We ran r2SCAN on Ge2Te3 in C2/c and found that its shear modulus μ is 6 GPa and its elastic modulus (E) is 16 GPa.

We ran r2SCAN on Sc2TiN3 in P-3m1 and found that its electrical resistivity of a square nanowire 8 nm wide at room temperature (r2SCAN, with any SOC correction) is 33.3 μΩ-cm, its Drude relaxation time at room temperature (r2SCAN, with any spin-orbit correction) is 11.2 fs, its resistivity due to phonon scattering at 77 K, calculated with Ziman's formula is 1.25 μΩ-cm, its ħω_p (r2SCAN, incl. any SOC correction) is 4.39 eV, its (1/ρ)(dρ/dT) of the phonon-limited resistivity at room temperature in r2SCAN with any SOC correction is 0.478 % per K and its ρ_max/ρ_min over directions (r2SCAN, SOC-corrected where applicable) is 2.15.

We ran HSE06 on Ca3Al2P4 in C2/c, monoclinic and found that its valence band complexity factor Nv*K* from HSE06 is 1.3, its HSE06 hole effective mass along the lightest direction is 0.21 m0, its maximum effective mass of holes over all directions with the HSE06 hybrid functional is 1.03 m0, its smallest HSE06-calculated vertical energy distance from the hole band to the next band near the VB edge is 0.41 eV, its assured valence-band Fermi surface complexity factor Nv*K* from HSE06 is 1.3 and its assured hole density-of-states effective mass (HSE06) is 0.49 m0.

When V8O in C2/m, monoclinic (temperature: 300, grain: 20) is calculated with Boltzmann equation in r²SCAN+rVV10 (remark: without scattering by electrons; metallic, and in good metals electrons carry most of the heat; the lattice part leaves out scattering by electrons, so may be too high), the κl,avg (300 K, phonon BTE, r2SCAN) is 45.57 W m⁻¹ K⁻¹, the smallest principal value of the lattice thermal conductivity tensor at room temperature from the Boltzmann transport equation with r²SCAN is 40.87 W m⁻¹ K⁻¹, the ratio of maximum to minimum directional lattice thermal conductivity at room temperature from the Boltzmann transport equation with the r2SCAN functional is 1.23 and the direction-averaged lattice thermal conductivity κL for 20 nm grains at room temperature from dispersion-corrected r2SCAN is 11.33 W m⁻¹ K⁻¹.

We ran r2SCAN on CuV2O6 in P-1 and found that its average volume per atom is 12.3 Å^3/atom.

When the (110) surface of CaCu2O4 in I41/a is calculated with r²SCAN+U, the γ_surf is 1.49 J/m2.

When the YNiSi2(001) surface in Cmcm, orthorhombic (without spin polarization) is calculated with r2SCAN, the γ_surf is 1.47 J/m2.

We ran phonons alone in r²SCAN, at 300 K on ScTi2N3 in P-3m1, trigonal (spin-orbit: if heavy) and found that its resistivity due to electron-phonon scattering at room temperature is 27.33 μΩ-cm and its electronic mean free path ℓ at room temperature from r²SCAN, with any spin–orbit coupling correction included is 4.8 nm.

When Ba2MgAs2 in Ibam, orthorhombic is calculated with r²SCAN+rVV10, the enthalpy of formation is -1.27 eV per atom.

We ran r2SCAN on the Sc3HfSi8(110) surface in Pmm2, orthorhombic and found that its γ_surf is 1.45 J/m2.

We ran r²SCAN+D4 on MoTeSe in P-3m1, trigonal and found that its bulk modulus B is 42 GPa.

We ran PBEsol+DMFT at 1000 K with no U on the anions, paramagnetic, at long wavelengths on FeGeO3 clinopyroxene in C2/c (double counting: following, bands: pbesol, kelvin: 1000, wavelength: 633) and found that its DMFT refractive index n in the long-wavelength limit is 2.01.

We ran r2SCAN on Ag3ZnIn in P213 and found that its average volume per atom is 17.8 Å^3/atom.

We ran r2SCAN on the Dy5AuTl4(110) surface in P4/mmm, tetragonal and found that its electron work function is 3.57 eV.

We ran r²SCAN+rVV10 on RbCeTe2 in R-3m and found that its net magnetic moment μ is 0.00 μ_B/atom.

When Bi3Se2 in R-3m is calculated with r²SCAN+rVV10, the calculated energy band gap is 0.00 eV.